Simulation summary

According to DFT-r2SCAN, a neutral N interstitial in Nb3Mo3CoAl (R3) (32-atom cell) has a maximum change in position of a host atom of 0.347 angstrom. According to PET-MAD-S 1.6+D3(BJ) (machine-learned potential), monoclinic ordered W0.5Mo0.5SSe (P2/m) has a K0 of 51 GPa. At the r²SCAN+SOC level, monoclinic AgCaS3Y(001) (P2_1/m) (8.8 Å film) (remark: doubtful: it includes the strain energy of another functional's geometry) shows a surface energy σ of 0.47 J m⁻². According to DFT-PBEsol, the point defect Pd_Ge in tetragonal Ge2Hf3 (P4/mbm) (1 in 12) has a N(E) within ~0.4 eV of EF of 0.709 states/eV per atom. According to HSE12+SOC, cubic Ir2ZnZr(110) (Fm-3m) (8.9 Å film) has a N(E) within ~0.2 eV of EF of 0.375 states/eV per atom. At the rev-vdW-DF2 level, a 2D sheet of hexagonal Br2HLa (P6_3/mmc) (1 layer) shows a computed band-gap energy of 3.81 eV. At the DFT-r2SCAN level, tetragonal Bi2U(100) (P4/nmm) (4.4 Å film) (remark: not the ground state; doubtful: the cell isn't fully relaxed) shows a N(E) within ~0.2 eV of EF of 0.703 states/eV per atom, a degree of spin polarisation around EF of 12.84 % and a largest atomic spin magnetic moment of 2.446 μ_B. At the DFT-r2SCAN level, tetragonal BiLaO2Te (I4mm) shows a cell length a of 4.072 angstrom and a c-axis lattice parameter of 12.86 angstrom. According to DFT-HSE06, rhombohedral F6FrRh(11-20) (R-3) (4.0 Å film) has a computed band-gap energy of 2.15 eV. According to DFT-PBEsol, rhombohedral CdPb2S5Sn2(11-20) (R-3m) (6.1 Å film) has a computed band-gap energy of 0.00 eV. According to DFT-PBEsol, tetragonal MgScY2(110) (P4/mmm) (7.4 Å film) has a work function Φ of 3.20 eV. According to DFT-r2SCAN, the point defect N_O in cubic GaOSc3 (Pm-3m) (1 in 7) has a ΔE_sub of 1.65 eV. According to DFT-r2SCAN, tetragonal Ag3MnS4 (I-42m) has an atomic volume of 21.6 Å3/atom. At the r²SCAN+D3(BJ)-ATM level, the (11-20) surface of SrMg5P4 (P-3m1) (4.2 Å film) shows a surface energy σ of 0.97 J m⁻². According to DFT-PBEsol, rhombohedral Al2Cu2Ti (R-3m) has a N(E) within ~0.4 eV of EF of 0.671 states/eV per atom. According to optB88-vdW, monoclinic La2Ni2Zn (C2/m) has an atomic volume of 20.7 Å3/atom.